- post-perovskite calcium stannate: r2SCAN0 calculated bandgap energy 5.50 eV [lab value: CaSnO3 (orthorhombic perovskite, Pnma): band gap = 4.4 eV]
- Zr2MgIn (I4/mmm): LDA average volume per atom 20.5 A^3/atom
- tetragonal intermetallic HfPt2Au (I4/mmm), (001)-plane biaxial strain: +1%: GGA-PBEsol lowest zone-centre optic mode frequency (negative when imaginary) 113.3 cm-1
- tetragonal titanium tungsten niobium carbide Ti2WNbC4 (P4mm): r2SCAN+SOC ΔEf -0.68 eV/atom